Relaxed structures from a DFT study of the Ga vacancy at the perfect basal screw dislocation in GaN (P63mc)

They can include metastable forms and reference structures, such as a clean host or a free molecule. Learned potentials proposed many of the starting structures, and made any amorphous part.

The defect in the dipole's cell (Ga287N288, charge +3), relaxed in r2SCAN:
575
Lattice="16.6421 -15.5336 1.5917 16.5744 15.5336 -1.592 0 0 12.7345" pbc="T T T"
N 23.273 7.477 -0.762
Ga 10.372 8.067 -0.61
N 12.214 7.452 -0.466
Ga 21.433 8.105 -0.537
N 21.441 10.046 -0.516
Ga 12.216 10.66 -0.487
N 21.462 4.859 -0.384
Ga 12.226 5.498 -0.4
N 17.748 7.45 -0.408
Ga 15.906 8.087 -0.394
N 15.907 10.038 -0.41
Ga 17.748 10.673 -0.409
N 15.916 4.861 -0.289
Ga 17.746 5.504 -0.29
N 17.74 12.623 -0.344
Ga 15.906 13.253 -0.321
N 12.2 2.27 -0.153
N 23.03 2.05 -0.05
Ga 15.882 2.913 -0.087
N 17.721 2.265 -0.032
Ga 21.374 2.913 -0.033
N 26.115 2.268 0.083
Ga 29.836 2.931 0.108
N 15.916 -0.319 0.182
Ga 12.232 0.327 0.201
Ga 17.742 0.314 0.2
N 3.868 2.265 0.188
Ga 24.422 3.115 0.232
Ga 15.918 -2.266 0.33
N 12.245 -2.901 0.392
N 17.755 -2.913 0.379
N 21.424 -0.375 0.352
N 10.423 -0.312 0.38
Ga 10.411 -2.251 0.52
Ga 21.432 -2.312 0.515
Ga 26.098 5.613 0.541
N 10.412 -5.469 0.612
Ga 23.229 0.295 0.625
Ga 7.614 2.9 0.559
N 7.618 4.849 0.616
Ga 23.298 -4.891 0.724
N 23.283 -2.932 0.75
N 24.292 4.91 0.798
Ga 24.208 8.127 0.804
Ga 6.705 -4.84 0.895
N 6.694 -2.892 0.939
N 27.018 -5.507 0.959
Ga 9.448 5.481 0.978
N 9.435 7.437 0.965
Ga 27.021 -2.286 1.065
N 20.509 7.449 1.072
Ga 13.143 8.081 1.131
N 13.142 10.037 1.108
Ga 20.51 10.68 1.093
N 28.852 -2.913 1.183
Ga 4.859 -2.273 1.152
N 27.018 -0.314 1.155
N 13.155 4.862 1.216
Ga 20.507 5.503 1.21
N 14.983 7.452 1.198
Ga 18.668 8.089 1.176
N 18.673 10.037 1.173
Ga 14.985 10.666 1.183
Ga 6.647 0.349 1.297
Ga 28.857 0.308 1.345
N 9.392 2.255 1.258
N 18.678 4.857 1.306
Ga 14.988 5.501 1.288
N 14.976 12.62 1.256
Ga 18.667 13.259 1.255
N 4.84 -0.325 1.368
N 32.535 -0.327 1.408
Ga 1.159 0.316 1.446
Ga 13.133 2.915 1.428
N 14.966 2.272 1.514
N 20.448 2.252 1.595
N 28.86 2.267 1.642
Ga 18.633 2.908 1.551
N 15.039 -13.277 1.653
Ga 18.697 -12.622 1.718
N 13.167 -0.313 1.807
N 18.664 -0.334 1.818
Ga 14.989 0.324 1.755
Ga 4.802 2.917 1.823
Ga 27.079 2.959 1.76
N 13.208 -10.665 1.896
N 18.705 -10.673 1.888
Ga 15.055 -10.018 1.872
N 15.002 -2.903 1.932
Ga 20.489 0.304 1.896
Ga 20.543 -10.034 1.994
N 15.019 -8.078 1.969
Ga 18.696 -7.452 2.01
Ga 13.194 -7.41 2.022
N 18.687 -5.505 2.021
Ga 15.013 -4.846 1.994
Ga 13.166 -2.257 1.961
Ga 18.673 -2.284 1.969
Ga 9.442 0.328 1.963
N 6.592 2.237 2.017
N 20.533 -8.086 2.109
N 13.174 -5.477 2.054
Ga 20.525 -4.885 2.116
N 9.466 -2.886 2.15
N 20.508 -2.94 2.092
N 27.041 4.886 2.05
N 9.49 -8.016 2.167
Ga 9.479 -4.826 2.22
Ga 6.668 5.475 2.199
Ga 24.239 -7.47 2.327
N 24.243 -5.509 2.322
Ga 24.225 -2.278 2.346
N 24.241 -0.312 2.264
Ga 23.261 5.523 2.434
N 23.283 7.456 2.408
N 7.643 -5.471 2.467
Ga 26.078 -4.878 2.533
Ga 7.64 -2.248 2.523
N 26.065 -2.912 2.609
N 10.394 4.853 2.609
Ga 10.371 8.069 2.567
Ga 21.435 8.095 2.642
N 3.928 -2.906 2.744
N 7.684 -0.309 2.744
Ga 26.041 0.295 2.747
N 12.213 7.451 2.715
N 21.445 10.04 2.667
Ga 12.213 10.658 2.692
Ga 29.786 -2.286 2.797
Ga 10.378 2.909 2.848
N 21.468 4.844 2.792
Ga 12.225 5.498 2.781
N 17.747 7.449 2.777
Ga 15.906 8.084 2.788
N 15.909 10.036 2.773
Ga 17.749 10.671 2.774
N 17.743 12.621 2.839
N 29.778 -0.326 2.924
N 15.913 4.861 2.895
Ga 17.746 5.501 2.89
Ga 15.91 13.252 2.858
N 2.081 -0.325 3.014
Ga 3.909 0.332 3.006
Ga 31.622 0.308 3.015
N 12.201 2.27 3.025
Ga 15.882 2.912 3.095
N 17.71 2.265 3.154
Ga 21.354 2.895 3.182
N 17.775 -13.272 3.285
Ga 15.964 -12.624 3.274
N 26.122 2.263 3.266
Ga 29.801 2.918 3.264
N 15.952 -10.678 3.45
N 15.91 -0.321 3.367
Ga 12.234 0.327 3.383
Ga 17.735 0.316 3.38
N 3.869 2.265 3.373
Ga 12.306 -9.996 3.519
Ga 17.792 -10.032 3.486
Ga 15.918 -2.268 3.514
N 21.407 -0.38 3.536
Ga 24.458 3.106 3.548
N 21.468 -10.666 3.587
N 12.261 -8.061 3.61
N 17.773 -8.087 3.591
Ga 15.943 -7.439 3.566
N 15.928 -5.495 3.587
Ga 17.766 -4.865 3.605
N 12.246 -2.896 3.576
N 17.753 -2.917 3.56
N 10.423 -0.311 3.564
N 23.003 2.121 3.57
Ga 21.466 -7.462 3.717
Ga 10.435 -7.382 3.745
N 21.467 -5.508 3.72
Ga 12.256 -4.832 3.653
Ga 21.425 -2.312 3.689
Ga 10.411 -2.25 3.705
Ga 7.615 2.902 3.744
Ga 26.132 5.593 3.691
N 10.416 -5.456 3.799
Ga 23.215 0.28 3.801
N 7.619 4.852 3.801
N 23.303 -8.103 3.893
Ga 23.301 -4.872 3.892
N 23.286 -2.907 3.917
N 24.313 4.937 3.971
Ga 24.219 8.112 3.983
N 27.014 -5.505 4.132
Ga 6.704 -4.833 4.084
N 6.693 -2.887 4.125
N 9.436 7.443 4.147
Ga 27.01 -2.291 4.222
Ga 9.449 5.485 4.16
Ga 4.858 -2.27 4.337
N 27.009 -0.32 4.332
N 20.512 7.44 4.254
Ga 13.142 8.078 4.311
N 13.144 10.033 4.286
Ga 20.511 10.678 4.276
N 28.845 -2.915 4.364
N 9.393 2.256 4.441
N 13.151 4.864 4.399
Ga 20.509 5.493 4.386
N 14.982 7.452 4.381
Ga 18.669 8.086 4.357
N 18.674 10.034 4.357
Ga 14.988 10.663 4.364
N 14.982 12.617 4.436
Ga 18.667 13.258 4.439
Ga 28.853 0.295 4.521
Ga 6.647 0.35 4.481
N 18.677 4.856 4.49
Ga 14.984 5.501 4.469
N 4.84 -0.323 4.553
N 32.541 -0.329 4.59
Ga 1.163 0.316 4.629
Ga 13.124 2.916 4.609
N 14.951 2.271 4.691
Ga 18.612 2.906 4.738
N 15.03 -13.275 4.839
N 20.416 2.245 4.817
N 28.861 2.252 4.833
Ga 18.699 -12.621 4.903
Ga 14.985 0.323 4.938
Ga 27.082 2.944 4.862
N 13.163 -0.313 4.993
N 18.651 -0.341 5.004
Ga 4.803 2.919 5.008
N 13.205 -10.675 5.084
N 18.705 -10.672 5.073
Ga 15.046 -10.025 5.055
N 15.001 -2.907 5.116
Ga 13.166 -2.256 5.146
Ga 18.667 -2.288 5.15
Ga 9.443 0.328 5.147
Ga 20.471 0.3 5.069
Ga 20.543 -10.033 5.177
N 15.018 -8.083 5.153
Ga 18.695 -7.453 5.193
Ga 13.19 -7.423 5.202
N 13.173 -5.486 5.238
N 18.686 -5.507 5.205
Ga 15.012 -4.851 5.178
N 6.593 2.239 5.202
N 27.042 4.864 5.235
N 20.533 -8.085 5.292
N 9.503 -8.027 5.345
Ga 20.524 -4.887 5.295
N 9.465 -2.887 5.335
N 20.504 -2.942 5.274
Ga 9.478 -4.826 5.406
Ga 6.669 5.48 5.383
Ga 24.236 -7.471 5.504
N 24.237 -5.51 5.497
Ga 24.217 -2.277 5.518
N 24.225 -0.303 5.479
N 7.644 -5.482 5.647
Ga 23.268 5.525 5.618
N 23.284 7.454 5.588
Ga 26.072 -4.889 5.703
Ga 7.64 -2.246 5.709
N 26.055 -2.925 5.774
N 10.393 4.857 5.793
Ga 10.37 8.074 5.75
Ga 21.437 8.095 5.82
N 3.928 -2.908 5.928
N 7.683 -0.308 5.928
Ga 26.033 0.279 5.901
N 12.211 7.457 5.9
N 21.445 10.037 5.85
Ga 12.226 10.644 5.874
Ga 29.795 -2.294 5.969
Ga 10.376 2.912 6.033
N 21.477 4.829 5.971
Ga 12.223 5.501 5.966
N 17.745 7.451 5.959
Ga 15.904 8.086 5.971
N 15.908 10.037 5.957
Ga 17.75 10.67 5.957
N 17.741 12.621 6.023
Ga 15.908 13.251 6.043
N 29.786 -0.334 6.1
N 15.907 4.863 6.078
Ga 17.739 5.506 6.067
N 2.081 -0.326 6.199
Ga 3.909 0.332 6.191
Ga 31.63 0.3 6.194
N 12.199 2.271 6.211
N 17.668 2.256 6.326
Ga 15.852 2.914 6.273
Ga 15.962 -12.625 6.449
N 26.092 2.257 6.439
Ga 21.371 2.879 6.363
Ga 29.825 2.91 6.42
N 17.775 -13.272 6.469
N 15.948 -10.679 6.635
N 15.903 -0.325 6.554
Ga 12.232 0.327 6.568
Ga 17.725 0.309 6.562
N 3.868 2.266 6.557
Ga 12.305 -10.007 6.701
Ga 17.789 -10.033 6.671
Ga 15.94 -7.442 6.749
N 17.752 -2.918 6.746
Ga 15.913 -2.271 6.698
N 21.399 -0.381 6.719
N 10.422 -0.313 6.749
N 21.469 -10.663 6.771
N 12.26 -8.071 6.796
N 17.772 -8.087 6.776
N 15.927 -5.498 6.772
Ga 17.765 -4.866 6.788
Ga 12.254 -4.838 6.836
N 12.245 -2.901 6.76
Ga 24.417 3.082 6.805
Ga 21.463 -7.463 6.901
Ga 10.434 -7.393 6.929
N 21.461 -5.507 6.906
Ga 10.411 -2.252 6.89
Ga 21.414 -2.314 6.864
Ga 7.614 2.902 6.927
Ga 26.11 5.585 6.863
N 10.414 -5.465 6.984
Ga 23.194 0.283 7.003
N 7.619 4.854 6.985
N 23.304 -8.095 7.078
Ga 23.295 -4.89 7.065
N 23.274 -2.925 7.084
N 22.949 2.137 7.125
N 24.306 4.922 7.148
Ga 24.209 8.094 7.177
N 27.013 -5.491 7.317
Ga 6.707 -4.842 7.268
N 6.694 -2.894 7.309
Ga 9.448 5.487 7.344
N 9.435 7.448 7.33
Ga 27.038 -2.361 7.356
N 20.511 7.441 7.433
N 28.865 -2.93 7.543
Ga 4.859 -2.273 7.521
N 27.042 -0.373 7.451
Ga 20.505 5.504 7.544
Ga 13.142 8.079 7.499
Ga 18.667 8.088 7.54
N 13.144 10.035 7.477
N 18.674 10.035 7.541
Ga 14.988 10.664 7.55
Ga 20.513 10.674 7.46
N 9.393 2.256 7.626
N 13.151 4.865 7.583
N 14.982 7.454 7.566
N 14.977 12.62 7.622
Ga 18.668 13.257 7.622
N 4.84 -0.325 7.736
Ga 6.647 0.349 7.665
Ga 28.874 0.274 7.694
N 18.671 4.859 7.668
Ga 14.984 5.503 7.655
N 32.537 -0.329 7.778
Ga 1.161 0.315 7.814
Ga 13.121 2.917 7.797
Ga 27.2 3.027 7.821
N 14.949 2.273 7.884
Ga 18.535 2.914 7.896
N 15.039 -13.282 8.024
N 20.334 2.236 7.952
N 28.864 2.231 8.017
Ga 18.696 -12.622 8.087
Ga 14.982 0.324 8.124
Ga 15.044 -10.027 8.24
N 13.161 -0.314 8.177
N 18.653 -0.341 8.194
Ga 20.466 0.305 8.243
Ga 4.803 2.919 8.191
N 13.196 -10.687 8.276
N 18.705 -10.673 8.256
N 15.014 -8.086 8.338
N 14.999 -2.908 8.302
Ga 13.164 -2.258 8.33
Ga 18.66 -2.288 8.336
Ga 9.442 0.328 8.331
Ga 20.542 -10.033 8.361
Ga 18.695 -7.451 8.377
Ga 13.186 -7.427 8.384
N 13.171 -5.49 8.422
N 18.688 -5.501 8.39
Ga 15.01 -4.852 8.362
N 6.593 2.239 8.385
N 27.015 4.817 8.427
N 20.533 -8.084 8.477
N 9.5 -8.043 8.53
Ga 20.525 -4.884 8.482
N 9.464 -2.893 8.519
N 20.508 -2.926 8.465
Ga 9.476 -4.835 8.591
Ga 6.669 5.481 8.566
Ga 24.238 -7.462 8.691
N 24.241 -5.487 8.687
Ga 24.195 -2.377 8.685
N 24.22 -0.353 8.671
N 7.643 -5.495 8.832
N 23.279 7.416 8.773
Ga 26.084 -4.882 8.9
Ga 7.64 -2.25 8.892
Ga 23.308 5.448 8.855
Ga 10.371 8.071 8.935
N 26.075 -2.874 8.968
Ga 26.066 -0.145 9.03
N 10.393 4.857 8.976
Ga 21.446 8.083 9.004
N 21.446 10.03 9.033
N 3.928 -2.911 9.111
N 7.683 -0.311 9.111
N 12.212 7.455 9.085
N 17.746 7.453 9.144
N 15.907 10.038 9.142
Ga 12.222 10.654 9.062
Ga 17.749 10.672 9.141
Ga 29.791 -2.293 9.159
Ga 10.376 2.912 9.217
N 21.453 4.844 9.159
Ga 12.224 5.5 9.152
Ga 15.904 8.087 9.156
N 17.739 12.622 9.206
Ga 15.907 13.253 9.228
N 29.773 -0.329 9.289
N 15.911 4.864 9.262
Ga 17.742 5.509 9.254
N 2.081 -0.326 9.383
Ga 3.909 0.332 9.374
Ga 31.624 0.308 9.38
N 12.199 2.271 9.398
N 17.68 2.267 9.528
Ga 15.856 2.916 9.468
Ga 21.107 3.003 9.46
Ga 15.96 -12.625 9.638
Ga 29.799 2.936 9.628
N 17.772 -13.273 9.654
N 15.907 -0.321 9.737
N 3.869 2.266 9.74
N 25.603 2.353 9.678
N 15.95 -10.679 9.817
Ga 12.231 0.327 9.752
Ga 17.728 0.318 9.751
N 24.516 2.586 9.842
Ga 12.299 -10.001 9.896
Ga 17.791 -10.032 9.853
Ga 15.941 -7.439 9.931
N 12.243 -2.902 9.943
N 17.753 -2.914 9.934
Ga 15.913 -2.268 9.882
N 10.421 -0.313 9.932
N 21.456 -0.326 9.914
N 21.47 -10.663 9.954
N 12.251 -8.075 9.98
N 17.772 -8.086 9.958
N 15.929 -5.495 9.954
Ga 17.766 -4.863 9.974
Ga 12.25 -4.838 10.017
Ga 21.464 -7.462 10.085
Ga 10.421 -7.407 10.121
N 21.464 -5.503 10.09
Ga 10.409 -2.252 10.073
Ga 21.409 -2.33 10.062
Ga 7.614 2.902 10.11
Ga 26.028 5.52 10.086
N 10.412 -5.475 10.168
N 7.619 4.853 10.167
N 23.305 -8.092 10.26
Ga 23.297 -4.89 10.271
N 23.283 -2.903 10.298
Ga 23.287 -0.055 10.291
Ga 24.21 8.088 10.349
N 24.25 4.905 10.41
N 27.017 -5.495 10.501
Ga 6.706 -4.845 10.45
N 6.694 -2.896 10.491
Ga 9.448 5.486 10.529
N 9.437 7.445 10.515
Ga 27.032 -2.326 10.627
N 20.512 7.451 10.62
Ga 20.511 10.676 10.64
N 28.857 -2.911 10.733
Ga 4.859 -2.273 10.703
N 26.998 -0.279 10.683
N 14.982 7.454 10.75
Ga 13.142 8.082 10.684
Ga 18.666 8.092 10.725
N 13.142 10.039 10.66
N 18.673 10.038 10.724
Ga 14.985 10.668 10.735
Ga 6.647 0.349 10.848
N 9.392 2.256 10.809
N 13.154 4.864 10.767
Ga 14.986 5.504 10.84
Ga 20.503 5.524 10.783
N 14.976 12.623 10.806
Ga 18.667 13.258 10.805
N 4.84 -0.325 10.919
Ga 28.86 0.305 10.881
N 18.679 4.858 10.852
N 32.535 -0.326 10.958
Ga 1.16 0.316 10.996
Ga 13.125 2.917 10.983
N 14.954 2.273 11.073
N 20.46 2.263 11.106
Ga 18.598 2.914 11.094
N 15.018 -13.274 11.206
N 28.849 2.266 11.183
Ga 18.698 -12.621 11.269
Ga 14.984 0.324 11.309
N 18.705 -10.672 11.439
Ga 15.052 -10.02 11.42
N 13.163 -0.314 11.36
N 18.677 -0.325 11.366
Ga 4.802 2.918 11.375
N 13.203 -10.666 11.455
Ga 20.543 -10.033 11.544
N 15.016 -8.079 11.519
Ga 15.012 -4.847 11.544
N 15 -2.904 11.485
Ga 13.164 -2.258 11.513
Ga 18.668 -2.28 11.522
Ga 9.442 0.328 11.515
Ga 20.496 0.313 11.462
Ga 18.696 -7.451 11.561
Ga 13.192 -7.413 11.562
N 13.173 -5.481 11.601
N 18.689 -5.503 11.573
N 20.508 -2.93 11.648
N 6.592 2.238 11.568
Ga 27.233 3.098 11.572
N 27.052 4.949 11.631
N 9.494 -8.072 11.711
N 20.533 -8.084 11.659
Ga 20.524 -4.885 11.671
N 9.464 -2.891 11.701
Ga 9.474 -4.832 11.771
Ga 6.668 5.478 11.75
Ga 24.238 -7.467 11.877
N 24.243 -5.5 11.874
Ga 24.254 -2.361 11.937
N 24.291 -0.4 11.872
N 7.644 -5.496 12.013
Ga 23.267 5.537 11.967
Ga 26.09 -4.9 12.093
Ga 7.64 -2.248 12.074
N 26.092 -2.932 12.173
N 10.395 4.855 12.159
N 3.927 -2.909 12.293
N 7.684 -0.31 12.294
Ga 26.064 0.301 12.316
Ga 29.789 -2.281 12.354
Ga 10.377 2.91 12.401
N 29.768 -0.317 12.468
N 2.079 -0.325 12.565
Ga 3.909 0.331 12.558
Ga 31.622 0.305 12.563
N 17.772 -13.272 12.834
Ga 15.961 -12.622 12.815
N 15.951 -10.676 12.999
Ga 17.792 -10.032 13.036
N 21.469 -10.664 13.137
Ga 12.331 -9.954 13.067
N 17.772 -8.086 13.141
Ga 15.942 -7.436 13.115
N 15.929 -5.493 13.137
N 12.265 -8.04 13.163
Ga 17.767 -4.862 13.157
Ga 12.252 -4.838 13.201
Ga 21.464 -7.464 13.269
Ga 10.422 -7.401 13.286
N 21.464 -5.51 13.272
N 23.304 -8.098 13.444
